Task: estimate the rVV10 result for a sheet of In2Ga6Se7S (Cm) (2 layers).
Answer: cleavage energy 0.33 J/m^2

Task: estimate the LDA+U result for an isolated sheet of MnAs2F12 (P-1) (layer count 1).
Answer: cleavage energy 0.32 J/m^2

Task: estimate the rVV10 result for an isolated sheet of PtS2Cl2 (C2/m) (3-layer slab).
Answer: cleavage energy 0.37 J/m^2

Q: What does rVV10 give for a sheet of Ta4WSe10 (Cm) (1 layer)?
A: The cleavage energy is 0.47 J/m^2.

Task: estimate the rVV10 result for an isolated sheet of TaMoS2Se2 (Pmc2_1) (layer count 1).
Answer: cleavage energy 0.46 J/m^2

Task: estimate the LDA result for a sheet of HfPtS3Se (Pm) (1 layer).
Answer: cleavage energy 0.30 J/m^2

Q: What does MACE-MPA-0+D3(BJ) (machine-learned potential) give for a sheet of Bi2S2Se (R-3m) (1 layer)?
A: The cleavage energy is 0.32 J/m^2.

Q: What does r2SCAN+D3(BJ) give for an isolated sheet of Sn2ZnO3 (Pmn2_1) (2-layer slab)?
A: The cleavage energy is 0.36 J/m^2.

Task: estimate the rVV10 result for an isolated sheet of Hf3Zr2S6Te4 (Cm) (layer count 1).
Answer: cleavage energy 0.35 J/m^2

Q: What does r2SCAN+rVV10 give for an isolated sheet of FeGeOSe (Pca2_1) (layer count 1) (remark: not the ground state)?
A: The cleavage energy is 0.32 J/m^2.

Q: What does MACE-MPA-0+D3(BJ) (machine-learned potential) give for an isolated sheet of InGa5Te4S2 (Cm) (3-layer slab)?
A: The cleavage energy is 0.27 J/m^2.

Q: What does rVV10 give for an isolated sheet of ZrS2I2 (P-1) (layer count 1)?
A: The cleavage energy is 0.28 J/m^2.

Q: What does PET-OMat-S+D3(BJ) (machine-learned potential) give for an isolated sheet of HgGaTeI (P3m1) (3-layer slab)?
A: The cleavage energy is 0.28 J/m^2.

Task: estimate the HSE06+D3 result for an isolated sheet of In2Ga2Se3Te (Pm) (2-layer slab).
Answer: cleavage energy 0.19 J/m^2

Task: estimate the rev-vdW-DF2 result for an isolated sheet of ordered GeS0.5Se0.5 (Pmc2_1) (3-layer slab).
Answer: cleavage energy 0.51 J/m^2

Task: estimate the HSE06+D3 result for an isolated sheet of ordered HfS1.5Se0.5 (P2_1/m) (layer count 1).
Answer: cleavage energy 0.24 J/m^2